| Formula | Case | Functional | Remark | Shift of the top interface's electron barrier from the unmodified interface's [eV] |
|---|---|---|---|---|
| short-circuited Mo(110)/Hf0.5Zr0.5O2(001)/Mo(110) capacitor with a polar Pca2_1 film | 8 cation layers thick, ordered cation sublattice, bcc Mo matched to the film's in-plane cell, single-domain model with abrupt interfaces, polarization taken relative to cubic fluorite, Al-substituted first electrode plane at the top interface, polarization pointing toward that interface | PBEsol on r²SCAN+rVV10 geometries | not checked against measurements | -0.83 |